SrPbTi2O6 [I4mm] / MACE-MPA-0 (machine-learned potential) / lowest optical phonon at the zone centre (negative if imaginary) 39.20 cm⁻¹
ordered In0.6Al0.4P0.8Sb0.2 [Cm] / PBEsol / lowest optical phonon at the zone centre (negative if imaginary) 55.46 cm⁻¹
beta-SnSe [Cmcm] / r²SCAN+rVV10 / lowest optical phonon at the zone centre (negative if imaginary) -63.14 cm⁻¹
MgCuPCl [I-4m2] / PET-MAD-S 1.6 (machine-learned potential) / lowest optical phonon at the zone centre (negative if imaginary) 16.65 cm⁻¹
α-AlH3 / WC / lowest optical phonon at the zone centre (negative if imaginary) 273.7 cm⁻¹
ordered CuIn0.5Ga0.5O2 [P-3m1], +2.4% biaxial strain in the (0001) plane, other dimensions held / PBE / lowest optical phonon at the zone centre (negative if imaginary) 45.78 cm⁻¹
ordered Ga0.5Al0.5N [R3m], +1% biaxial strain in the (0001) plane / LDA / lowest optical phonon at the zone centre (negative if imaginary) 181.1 cm⁻¹
Ti2MnOs [Fm-3m], at 3 GPa / PBE / lowest optical phonon at the zone centre (negative if imaginary) 204.6 cm⁻¹
InAlSb2 [R3m], +6.75% shear strain between [11-20] and [0001] / PBE / lowest optical phonon at the zone centre (negative if imaginary) 38.35 cm⁻¹
ordered Ge0.75Si0.25 [P-6m2], -2% uniaxial strain along [0001] / LDA / lowest optical phonon at the zone centre (negative if imaginary) 50.65 cm⁻¹
ordered CdS0.5Se0.5 [P-4m2], +2% uniaxial strain along [100] / PET-OMat-S (machine-learned potential) / lowest optical phonon at the zone centre (negative if imaginary) 49.18 cm⁻¹
Ba2SrTi3O9 [P-3m1] / MACE-MPA-0 (machine-learned potential) / lowest optical phonon at the zone centre (negative if imaginary) -199.1 cm⁻¹
Pb5C4Ge [R3m] / MACE-MPA-0 (machine-learned potential) / lowest optical phonon at the zone centre (negative if imaginary) 22.63 cm⁻¹
Li3Au [Fm-3m] / SCAN (remark: doubtful) / lowest optical phonon at the zone centre (negative if imaginary) 169.4 cm⁻¹
Ga2Al2N3P [Pm] / PET-MAD-S 1.6 (machine-learned potential) / lowest optical phonon at the zone centre (negative if imaginary) 125.2 cm⁻¹
ordered In0.75Ga0.25P [Cm], on the lattice of In3GaAs4 / PBE / lowest optical phonon at the zone centre (negative if imaginary) 58.85 cm⁻¹
AgSbCl4 [P3m1] / LDA / lowest optical phonon at the zone centre (negative if imaginary) 29.43 cm⁻¹
CaZnPI [R3m] / PBE / lowest optical phonon at the zone centre (negative if imaginary) 66.32 cm⁻¹
SiSe2 [I-42d] / PBE / lowest optical phonon at the zone centre (negative if imaginary) 63.65 cm⁻¹
YGa2AlN4 [Pm] / PET-OMAD-S (machine-learned potential) / lowest optical phonon at the zone centre (negative if imaginary) 111.5 cm⁻¹
ordered CdSe0.5Te0.5 [R3m], -3% biaxial strain in the (0001) plane / Stillinger-Weber (force field) / lowest optical phonon at the zone centre (negative if imaginary) 62.67 cm⁻¹
Ca2GaTaO6 [I4/m] / SevenNet-l3i5+D3(BJ) (machine-learned potential) / lowest optical phonon at the zone centre (negative if imaginary) -132.9 cm⁻¹
HgMgTe2 [P63mc] / PBE / lowest optical phonon at the zone centre (negative if imaginary) 17.87 cm⁻¹
WMoO4 [Cmmm], +1.5% uniaxial strain along [010], other dimensions held / PBE / lowest optical phonon at the zone centre (negative if imaginary) 155.0 cm⁻¹